Simulation summary

PBEsol on HSE06 geometries gives a complex of a missing nitrogen atom and scandium at the gallium position in wurtzite GaN (charge +2, spin 1/2, about Cs symmetry, nucleus: Ga with 4 N at 1.93 to 2.04 Å, 5.13 Å from the atom with the most spin) (remark: rough, as it's sensitive to the k-mesh; the isotropic part lacks core polarization) a Fermi contact term for ⁶⁹Ga of 25.4 MHz and an axial hyperfine coupling constant b of ⁶⁹Ga (with A∥ = a + 2b) of 1.61 MHz.
rev-vdW-DF2 gives CHC* → C2* + H* on the Si/Ti-terminated C54-TiSi2(131) surface (lattice parameters a < b < c) (remark: not checked against measurements) a Δ_rE for separately adsorbed species of 0.15 eV.